Computed values

formula & functional & result \\
\hline
cubic TiRu (110) on top of cubic BP (110) & r²SCAN+rVV10 & shortest interatomic distance across the interface 2.22 Å; interface dipole potential -0.66 eV \\
bct In (101) on top of tetragonal AlInAs$_{2}$ (112) [zincblende (110)] & r²SCAN+rVV10 & shortest interatomic distance across the interface 2.70 Å; interface dipole potential -0.73 eV \\
tetragonal Ti$_{5}$Te$_{4}$ (110) on top of t-HfO$_{2}$ (001) & r²SCAN+rVV10 & shortest interatomic distance across the interface 2.06 Å; interface dipole potential -0.41 eV \\
P4/nmm InBi(001) on Pnna GeAsSe(001) & r²SCAN+rVV10 & shortest interatomic distance across the interface 3.58 Å; interface dipole potential -0.13 eV \\
monoclinic Ir$_{4}$Si$_{5}$ (001) on top of tetragonal Cu$_{2}$CdSiTe$_{4}$ (001) & r²SCAN+rVV10 & shortest interatomic distance across the interface 2.37 Å; interface dipole potential 0.78 eV \\
CuAu-type NbIr (110) on top of cubic GaSb (100) & r²SCAN+rVV10 & shortest interatomic distance across the interface 2.57 Å \\
P4/mbm Hf3Si2(110) on Pbcm PbO(100) & r²SCAN+rVV10 & shortest interatomic distance across the interface 1.91 Å; interface dipole potential 0.75 eV \\
Fm-3m VN(100) on P4mm BaTiO3(100) & r²SCAN+rVV10 & shortest interatomic distance across the interface 2.01 Å; interface dipole potential -0.49 eV \\